DFT results

At the DFT-PBEsol level, Ag₃In₂ (P3̄m1) shows a bulk modulus B of 81 GPa.